With r2SCAN meta-GGA, we obtain for an O atom (bonded to 1 In and 3 Zn; 2.80 Å from the defect) at an O vacancy holding one H (charge +1; as H on metal; the missing O was bonded to 1 In, 1 Ga and 1 Zn; nearest metals In at 1.7 Å, Ga at 2.1 Å, Zn at 2.2 Å, Zn at 2.8 Å and Ga at 3.0 Å) in a-InGaZnO4 model prepared by cooling at 3 K/ps (remark: not checked against measurements; a learned potential made the glass; without the cell's charged background, about 0.2 eV higher per unit of positive charge; with the core hole its sign may differ) an initial-state contribution to the O 1s binding energy shift from the average over O atoms in the defect-free film of 0.15 eV and a defect-induced initial-state shift in the O 1s binding energy of the same atom of -0.08 eV. With ωB97M-V//r2SCAN+rVV10, we obtain for bis(ethylcyclopentadienyl)ruthenium adsorbed on (0001) surface of β-Si3N4 with 6.0 OH and 6.0 NH groups per square nanometre (simulation cell cross-section 1.50 nm²) (remark: not checked against measurements; the slab has a lower form) an E_ads of the molecule (negative = bound) of -0.98 eV. Calculations on the reaction O-HfCl3* + OH → O-HfCl2(OH)* + Cl (ligand's substitution by a radical; following O-H* + HfCl4 → O-HfCl3* + HCl; the grafted Hf is bonded to two O and one OH of the surface) on hydroxylated monoclinic HfO2(-111), with 2.3 terminal OH and 2.3 bridging OH per nm² (1.31 nm² cell) with r2SCAN+rVV10 (remark: not checked against measurements) yield a reaction energy with both reactants and products at infinite separation of -0.82 eV. With rev-vdW-DF2, we obtain for the sublimation 1/2 Ti2(C6H15NSi)2(NMe2)4(s) → TiC10H27N3Si(g) (C6H15NSi has SMILES CC[Si]([N-2])(CC)CC) (molecular crystal, space group P21/c, 2 formula units per primitive cell) (remark: this method missed its lab check on differences between like compounds; this functional's sublimation energies depend on the pseudopotentials) a static sublimation energy without vibrational contributions of 294.5 kJ/mol and a ΔH_subl at T = 298 K of 291.0 kJ/mol. With scalar-relativistic MP2, we obtain for a pair of neutral V and Zr atoms in vacuum (spin-polarized (unrestricted), lowest state found) (remark: less sure, as one determinant describes the pair poorly; unlike r2SCAN's) a number of unpaired electrons (n_α − n_β) at r = 1.5 Å of 3. Calculations on a freestanding 1.09 nm (110) film of Ir (Fm-3m, No. 225) (8-atomic-layer slab, ordered H adsorption on the top side at a coverage of 9.5 × 10¹⁴ atoms/cm², conduction along [1-10] at 300 K) with r2SCAN meta-GGA (remark: not checked against measurements) yield a G_ball/W of 22.9 G₀/nm, a ballistic conductance per unit cross-sectional area of 1.63 ×10¹⁵ S/m², a conductance per unit cross section relative to bulk in the ballistic limit of 0.810 and a ratio of electrical conductivity to that of the bulk for a common constant relaxation time of 0.540. Calculations on the gas-phase reaction Mo(NtBu)2(NMe2)2 + H2O → Mo(NtBu)2(NMe2)(OH) + HNMe2 with transition-state theory on ωB97M-V//PBE0-D3(BJ) (remark: not checked against measurements; the barrier from the reactants' complex may be much higher) yield a log10 of the pseudo-first-order rate coefficient (s⁻¹) at 200 °C under 100 Pa of the co-reactant of -0.2, a log10 of the pseudo-first-order rate coefficient (s⁻¹) at 300 °C under 100 Pa of the co-reactant of 0.2 and a log10 of the pseudo-first-order rate coefficient (s⁻¹) at 400 °C under 100 Pa of the co-reactant of 0.4. With PBEsol on r2SCAN geometries, we obtain for an Sn atom inserted into amorphous TiN (seeded in the largest open-volume sites and relaxed, site-averaged) (remark: not checked against measurements; a learned potential made the glass; the glass settled further at some sites) a solution energy with respect to elemental bulk Sn of 1.02 eV. With HSE06 hybrid DFT, we obtain for a F-for-O substitution complexed with a F-for-O substitution in alpha-quartz SiO2 (P3_221, No. 154) (lowest formation energy configuration for each q) (remark: the pair may not be bound; its two charges lie on unlike sites or axes; not checked against measurements) a trap level E_t − E_v (2+/0) of 3.34 eV, a pressure coefficient of ε(+2/0) − E_V of 85 meV/GPa and a pressure coefficient of the depth of the (+2/0) charge transition level below the conduction band edge of 20 meV/GPa. Calculations on a Li-for-Al substitution complexed with an interstitial H atom in wurtzite AlN (P6_3mc, No. 186) (lowest formation energy configuration for each q) with HSE06 hybrid DFT (remark: the spin is unsure; not checked against measurements) yield a relaxation volume ΔV_rel of the +1 charge state, Fermi energy at the valence band edge of 6.7 Å^3, a relaxation volume ΔV_rel of the +1 charge state, Fermi energy at the conduction band edge of 13.7 Å^3, a formation energy shift per percent of tensile biaxial (001) strain, q = +1, at E_F = E_V of -16 meV/%, a strain sensitivity of the defect formation energy under [100] uniaxial tensile stress, signed minimum over orientations (q = +1, Fermi level at VBM) of -9 meV/% and a maximum strain derivative of the defect formation energy over orientations, uniaxial tension along [100], charge state +1, Fermi level at the VBM of -4 meV/%. Calculations on the gas-phase abstraction reaction of H atoms with TiF4 to give TiF3 and HF with r2SCAN-D4//ωB97X-D3(BJ) (remark: the same calculation in ωB97M-V missed its lab check on activation energies) yield an activation enthalpy ΔH‡ at 298 K for the doublet pathway from isolated reactants of 59.9 kJ/mol. With r2SCAN+rVV10, we obtain for antipolar orthorhombic (Pbca) ZrO2 with Ge on 12.5% of the cation sites, with the dopants filling adjacent cation planes in turn, normal to the polar phase's c axis (relaxed lattice, Zr28Ge4O64 simulation cell) a Ge effective coordination number of 5.5, a mean bond distance of Ge to its bonded neighbours of 1.917 Å, a Zr effective coordination number of 6.7, a mean bond distance of Zr to its bonded neighbours of 2.143 Å, an O effective coordination number of 3.2 and a mean bond distance of O to its bonded neighbours of 2.103 Å. With r2SCAN + T-matrix and Boltzmann transport, we obtain for a Ba-for-Ga substitution in wurtzite GaN (charge state -1, free-carrier scattering neglected, defect concentration 1 × 10²⁰ cm⁻³) (remark: this method missed its lab check on dopants that give free carriers; the defect's scattering is probably a little low) an average inverse phonon lifetime due to defects at 1 THz of 0.50 ns⁻¹, an average inverse phonon lifetime due to defects at 1.5 THz of 4.9 ns⁻¹, an average inverse phonon lifetime due to defects at 2 THz of 93 ns⁻¹, an average inverse phonon lifetime due to defects at 3 THz of 86 ns⁻¹, an average inverse phonon lifetime due to defects at 4 THz of 74 ns⁻¹ and an average inverse phonon lifetime due to defects at 6 THz of 63 ns⁻¹. With ωB97M-V/SMD//B3LYP-D4, we obtain for the aqueous oxidation of the Si-H bond of Si(OSiH3)(SiH3)2-H (a cluster model of silicon's native oxide) by H2O2 (stepwise oxidative pathway, 1 M etchant, 3 added explicit waters) (remark: this method missed its lab check) an electronic energy of the reactant complex relative to the isolated reactants of -25.9 kJ/mol, an electronic energy of TS1 (Si–O bond formation and 2 H transfers) relative to the separated reactants of 19.0 kJ/mol, a ΔE_el(separated reactants → intermediate adduct) of 16.7 kJ/mol, an electronic energy of the second transition state relative to the separated reactants (H-O forms, Si-H breaks, O-O breaks and H transfer) of 76.1 kJ/mol and a product complex (PC) electronic energy relative to infinitely separated reactants of -476.0 kJ/mol. With r2SCAN with HSE06 band edges, we obtain for a Fe-for-Ti substitution in anatase TiO2 (chemical potentials referenced to the elemental phases) (remark: not checked against measurements) a ΔH_f (E_F = E_VBM + E_g/2) of 6.28 eV and a ground-state defect charge for E_F − E_V = E_g/2 of -1 e. With LAK on r2SCAN geometries, we obtain for a Ga atom (bonded to 4 O; 3.48 Å from the defect) at an O vacancy holding one H (charge -1; as H on metal; the missing O was bonded to 3 In; nearest metals In at 1.7 Å, In at 1.9 Å, In at 2.4 Å, Ga at 3.4 Å and In at 3.4 Å) in amorphous ternary oxide containing indium and gallium in a mole ratio of 1 to 1 (remark: such values missed their lab check; a learned potential made the glass; metals trap two of the electrons, and in HSE06 such forms are almost never as stable as charge +1) a ⁷¹Ga quadrupole coupling C_Q (eQV_zz/h) of 21.9 MHz.